rutile GeO2 (P42/mnm) (+2% biaxial strain in the (001) plane) was studied in rigid-ion Morse (force field), where its energy difference ΔE with respect to the unstrained lattice equals 10.84 meV per atom and its avg. in-plane stress (+ = tension) equals 8.762 GPa.
Ba2ZrTiO6 (P4/mmm) (-1% (001) biaxial strain) was studied in PBE, where its energy difference ΔE with respect to the unstrained lattice equals 3.092 meV per atom and its avg. in-plane stress (+ = tension) equals -3.400 GPa.
Within PET-OMAD-S (machine-learned potential), Hf2ZrNb2N5 (Immm) (+0.75% (001) biaxial strain) is found to have an energy difference ΔE with respect to the unstrained lattice of 1.759 meV per atom and an avg. in-plane stress (+ = tension) of 3.301 GPa.
Within PBEsol, W2MoSi6 (C222) (-1.5% uniaxial strain along [001], other dimensions held) is found to have an energy difference ΔE with respect to the unstrained lattice of 4.402 meV per atom and a uniaxial stress (+ tensile, − compressive) of -7.092 GPa.
Within SevenNet-l3i5 (machine-learned potential), SnPbZr2O6 (Pmm2) (ε = +1.5% along [010], all other strain components zero) is found to have an energy difference ΔE with respect to the unstrained lattice of 2.079 meV per atom and a uniaxial stress (+ tensile, − compressive) of 2.880 GPa.
Within GFN1-xTB (tight binding), wurtzite indium nitride (P63mc) (-0.75% (10-10) biaxial strain) is found to have an energy difference ΔE with respect to the unstrained lattice of 0.780 meV per atom and an avg. in-plane stress (+ = tension) of -0.967 GPa.
Within PET-OMat-S+D3(BJ) (machine-learned potential), Zr3SiO8 (P-43m) (uniaxial strain ∥ [110]: +1.2%) is found to have an energy difference ΔE with respect to the unstrained lattice of 1.100 meV per atom and a uniaxial stress (+ tensile, − compressive) of 2.799 GPa.
A two-dimensional structure of antimony phosphide (SbP) (+4.5% in-plane biaxial strain) was studied in PET-OMat-S (machine-learned potential), where its energy difference ΔE with respect to the unstrained lattice equals 27.75 meV per atom and its average in-plane stress σ2D (+ tensile, − compressive) equals 1.811 N/m.
Within MACE-MPA-0 (machine-learned potential), Ba2HfRuO6 (Fm-3m) (uniaxial strain ∥ [001]: +0.75%) is found to have an energy difference ΔE with respect to the unstrained lattice of 0.561 meV per atom and a uniaxial stress (+ tensile, − compressive) of 1.685 GPa.
Within SevenNet-0 (machine-learned potential), a two-dimensional structure of TaSnS3Se (+4% in-plane biaxial strain) is found to have an energy difference ΔE with respect to the unstrained lattice of 17.77 meV per atom and an average in-plane stress σ2D (+ tensile, − compressive) of 1.659 N/m.
TiWGe (P-62m) (+0.5% (11-20) biaxial strain) was studied in MACE-MPA-0 (machine-learned potential), where its energy difference ΔE with respect to the unstrained lattice equals 0.685 meV per atom and its avg. in-plane stress (+ = tension) equals 1.377 GPa.
Ta2TiC3 (P-3m1) (uniaxial strain ∥ [0001]: -1.2%) was studied in CHGNet 0.3.0 (machine-learned potential), where its energy difference ΔE with respect to the unstrained lattice equals 0.909 meV per atom and its uniaxial stress (+ tensile, − compressive) equals -2.132 GPa.
Cu2InGaO4 (P-3m1) (uniaxial strain ∥ [1-100]: -2.4%) was studied in MACE-MPA-0 (machine-learned potential), where its energy difference ΔE with respect to the unstrained lattice equals 2.966 meV per atom and its uniaxial stress (+ tensile, − compressive) equals -2.989 GPa.
Within MACE-MPA-0 (machine-learned potential), Sn3SiGe4 (P-43m) (-2.4% biaxial strain in the (001) plane) is found to have an energy difference ΔE with respect to the unstrained lattice of 6.190 meV per atom and an avg. in-plane stress (+ = tension) of -1.578 GPa.
Within PBEsol, Hg2ZnTe3 (C2) (+1% (100) biaxial strain) is found to have an energy difference ΔE with respect to the unstrained lattice of 0.882 meV per atom and an avg. in-plane stress (+ = tension) of 0.478 GPa.
Y-123 (YBa2Cu3O7) (-4.5% (010) biaxial strain) was studied in PBEsol (remark: doubtful), where its energy difference ΔE with respect to the unstrained lattice equals 38.30 meV per atom.
rock-salt SnTe (Fm-3m) (+1% biaxial strain in the (110) plane) was studied in revPBE, where its energy difference ΔE with respect to the unstrained lattice equals 1.623 meV per atom and its avg. in-plane stress (+ = tension) equals 0.765 GPa.
TaNbC2 (P-6m2) ((10-10) plane strained biaxially by +2.25%, remaining dimensions unchanged) was studied in AM05 (remark: doubtful: it includes the strain energy of another functional's geometry), where its energy difference ΔE with respect to the unstrained lattice equals 21.76 meV per atom.
In2SiGeO7 (Cm) (ε = +1.6% along [001], all other strain components zero) was studied in PBEsol, where its energy difference ΔE with respect to the unstrained lattice equals 1.727 meV per atom and its uniaxial stress (+ tensile, − compressive) equals 3.227 GPa.
HfTa4C5 (C2/m) (+1.5% shear strain between [010] and [001]) was studied in PET-OMAD-S (machine-learned potential), where its energy difference ΔE with respect to the unstrained lattice equals 1.662 meV per atom and its shear stress τ equals 3.185 GPa.
Within PBEsol, RbNaH2O2 (Pm) (-2% uniaxial strain along [001]) is found to have an energy difference ΔE with respect to the unstrained lattice of 0.829 meV per atom and a uniaxial stress (+ tensile, − compressive) of -0.645 GPa.
BaAl2Si2 (Pnma) (-0.75% (001) biaxial strain) was studied in PET-OMAD-S (machine-learned potential), where its energy difference ΔE with respect to the unstrained lattice equals 0.852 meV per atom and its avg. in-plane stress (+ = tension) equals -0.806 GPa.
WMoS2Se2 (P-6m2) (-1.2% (0001) biaxial strain) was studied in GFN1-xTB (tight binding) (remark: doubtful: it relaxed to a cell whose proportions differ from the given one's by over 8%), where its energy difference ΔE with respect to the unstrained lattice equals 3.140 meV per atom and its avg. in-plane stress (+ = tension) equals -2.389 GPa.
MgSiN2 (R3m) (+3% biaxial strain in the (0001) plane, other dimensions held) was studied in PBE, where its energy difference ΔE with respect to the unstrained lattice equals 22.51 meV per atom and its avg. in-plane stress (+ = tension) equals 10.30 GPa.